DFT results

At the HSE06+D3(BJ) level, Mo at the Al site near the interface of a-Al2O3 on ML MoS2 (at a depth of 2.0 Å in amorphous Al2O3 from interface 1, 4-fold coordinated by O) (remark: one site in one model; includes a wider rearrangement of the stack; the defect moves or rebonds away from this site; not converged with the cell's size; this method missed its lab check; includes rebonding) shows a Franck–Condon level for the +1 → +2 charge change, measured up from the VBM of monolayer MoS2 of 0.34 eV, an E_relax after vertical transition (+1 → +2) of 1.30 eV and a configuration-coordinate difference ΔQ between the +2 and +1 charge states of 5.7 amu^½ Å.